First-principles data

crystal; space group; theory; V/N [A^3/atom]
tetragonal NiLiF₄; I4₁md, no. 109; r2SCAN+U; 10.2
trigonal Pb₆Mg₁₃; P3̄m1, no. 164; r²SCAN; 26.2
TaSCl; R3m; GGA-PBE; 21.6
Re2Rh2Ir; Cmcm; r²SCAN; 14.1